DFT results

niobium nitride NbN [Fm$\bar{3}$m], in compression along [110], other stresses relaxed | r2SCAN meta-GGA (remark: not checked against measurements; in r2SCAN the structure is unstable, or nearly so, even before it's strained; earlier instabilities weren't tested) | ideal compressive strength (first peak of the true stress): 15.1 GPa | engineering compressive strain at the peak stress: 6 % | ratio of the ideal strength to the Young's modulus: 0.068